Simulation summary

Compound	Space group	System	Theory	Remark	Result
γ-P3N5	Imm2	(100) surface, 5.2 Å film	DFT (r2SCAN)	-	surface energy 1.98 J m-2
1T-hafnium disulfide	P-3m1	2D sheet, 2L	DFT (LDA)	-	energy of cleavage 0.20 J m-2
CdMg4O6Zn	P2/m	neutral missing oxygen atom (V_O) (site 2 of 4), pure-element reservoirs, 24-atom supercell	r2SCAN+rVV10	doubtful: it includes the strain energy of another functional's geometry	energy of formation 4.91 eV
skutterudite cobalt triantimonide	-	neutral missing cobalt atom (V_Co), 32-atom supercell	SCAN	-	calculated occupied-unoccupied gap 0.000 eV
CrGa2Nb5	P-4m2	-	DFT-PBEsol	-	crystallographic density D_x 8.496 g/cm3; mean nearest-neighbour (NN) spacing 2.580 Å; lattice constant a 5.055 Å; c 5.017 Å; average nearest-neighbor distance around Cr (CN = 14) 2.925 Å; average nearest-neighbor distance around Nb (CN = 14) 2.931 Å
Al4CuRu	I422	-	DFT (r2SCAN)	-	lattice constant a 5.937 Å; c 5.151 Å
bcc Fe	Im-3m	(110) surface, 5.9 Å film	DFT (LDA)	-	DOS within ~0.2 eV of E_F 1.183 states/eV per atom; spin polarization near E_F -18.71 %; largest atomic spin magnetic moment 2.594 Bohr magnetons
Al6Co	Immm	-	DFT-PBE	-	DOS within ~0.2 eV of E_F 0.337 states/eV per atom